1. ErRh3Si2(110) (space group Imma, no. 74), outermost layer Si, subsurface Rh: r²SCAN work function 4.84 eV